Computed values

formula, system, method, remark, ΔE relative to the polar Pca2_1 film [meV per formula unit]
"orthorhombic HfO2 (space group Pbca, antipolar)", "epitaxially strained to the (001) plane of the polar phase at +1% biaxial strain, in its own lowest-energy orientation", DFT-PBEsol, not checked against measurements, -19.3